| Crystal | Symmetry | System | Theory | Remark | Result |
|---|---|---|---|---|---|
| ScAlN2 | #166 | - | HSE06 | - | net spin moment 0.00 μ_B/atom |
| LiGdHg16Be2Se20 | #1 | (011) facet | r²SCAN+rVV10 | - | surface energy per unit area 0.36 J/m2 |
| Ba2Gd5Sb3Te4 | R-3m | - | r2SCAN | - | bulk modulus K 51 GPa |
| Ca6Nb21C26 | #225 | - | r2SCAN | the magnetic order is undecided | net spin moment 0.02 μ_B/atom |
| Li14Ba8Sr9H48 | #225 | - | r2SCAN | - | atomic volume 12.5 A^3/atom |
| Zr4N5 | #166 | compare: structure | BEEF-vdW against the same structure relaxed again | - | BEEF-vdW energy relative to the lower-energy structure reported in its trial 87 meV per atom |
| MgAs2 | #98 | - | r²SCAN+rVV10 | - | atomic volume 23.9 A^3/atom |
| CuPtTe | #164 | - | r²SCAN+D4 | - | ΔHf -0.19 eV per atom |
| CuInMo2O8 | #15 | - | HSE06 | - | theoretical VBM–CBM gap 1.19 eV |
| LaZr35 | #187 | - | r2SCAN | - | density ρ 6.57 g/cm^3; energy above the convex hull of competing phases 21 meV per atom; E_coh 5.62 eV per atom; density of states at the Fermi level 0.84 per eV per atom |
| TbCu4Cd | #216 | (111) facet | r2SCAN | on the Tb side of (111), C next to Tb, H to Cu and Tb | r²SCAN barrier height ΔE‡ for dissociating adsorbed CH4 1.05 eV; r2SCAN activation energy for CH4 dissociation from the gas phase 0.84 eV; DFT-r2SCAN transition-state energy for bond cleavage in CH4 0.84 eV |
| TaNbSi | #69 | (101) facet | r2SCAN | on (101), next to Nb | r2SCAN activation energy for CH4 dissociation from the gas phase 0.05 eV; r²SCAN barrier height ΔE‡ for dissociating adsorbed CH4 0.37 eV; DFT-r2SCAN transition-state energy for bond cleavage in CH4 0.05 eV |